crystal & space group & case & theory & remark & net moment [μB per atom] \\
\hline
FrK2CrO4(100) surface & No. 121 & 12.7 Å slab & DFT (PBEsol) & - & 0.12 \\
Fe5Ir(010) surface & No. 65 & 13.0 Å slab & hybrid DFT (HSE06) & - & 2.72 \\
MnNiSe2 & P-3m1 & - & DFT-LDA & doubtful & 0.77 \\
CsFeI2Br & No. 12 & - & SCAN+rVV10 & - & 0.80 \\